DFT results

## NbS4Se4W3 [P3m1], neutral missing selenium atom (site 1 of 4), 36-atom cell
GFN1-xTB (tight binding) results
density of states within about 0.4 eV of the Fermi level: 0.310 states/eV per atom

## Al2BN3 [Cmc2_1]
r²SCAN results
remark: doubtful: it includes the strain energy of another functional's geometry
energy of mixing from AlN and BN in the P63mc structure: 170.5 meV/atom

## In6PAs4Sb [R3], Ge substituting for As (site 2 of 2), 1 in 8
LDA results
computed gap between filled and empty levels: 0.000 eV

## Hf2TiVO8 [Pm], neutral O vacancy (site 6 of 8), 24-atom cell
PBEsol results
net spin moment of the cell: 2 μB
largest spin moment on one atom: 0.698 μB